Simulation summary

| crystal | symmetry | system | method | remark | surface energy [J m⁻²] |
|---|---|---|---|---|---|
| KTlCdSnTe4 (010) surface | I222, no. 23 | film thickness 12.6 Å | optB88-vdW | doubtful: it includes the strain energy of another functional's geometry | 0.31 |
| Ba4CuZn (110) surface | P4/mmm, no. 123 | film thickness 11.3 Å | hybrid DFT (HSE06) | doubtful: it includes the strain energy of another functional's geometry | 0.34 |
| Sc5Se4S (010) surface | Immm, no. 71 | film thickness 8.0 Å | DFT-PBEsol | - | 0.50 |
| Mg6RhAg | I4/mmm | (100) surface, 11.4 Å film | DFT (r2SCAN) | - | 0.99 |
| ScTiTaO6 | P42nm | (100) surface, 7.1 Å film | DFT (r2SCAN) | - | 1.18 |
| YNiF5 | C2/c | (110) surface, 10.1 Å film | BEEF-vdW | not the ground state; doubtful: it includes the strain energy of another functional's geometry | 0.85 |
| AgCu4Al3 | P3m1 | (11-20) surface, 4.1 Å film | hybrid DFT (HSE06) | doubtful: it includes the strain energy of another functional's geometry | 1.17 |
| MgAuBiTe3 (100) surface | P21/m, no. 11 | film thickness 8.4 Å | hybrid DFT (HSE06) | doubtful: it includes the strain energy of another functional's geometry | 0.05 |
| BeCu2I4 (101) surface | I-42m, no. 121 | film thickness 10.5 Å | WC | doubtful: it includes the strain energy of another functional's geometry | 0.11 |
| RhCu5 (101) surface | P4/mmm, no. 123 | film thickness 10.0 Å | hybrid DFT (HSE06) | doubtful: it includes the strain energy of another functional's geometry | 1.57 |
| Zr2Ta3Ge4 (010) surface | P21/c, no. 14 | film thickness 13.9 Å | hybrid DFT (HSE06) | doubtful: it includes the strain energy of another functional's geometry | 2.28 |
| Ti3CuZn2 (110) surface | P4/mmm, no. 123 | film thickness 5.9 Å | PET-OMat-S (machine-learned potential) | - | 1.63 |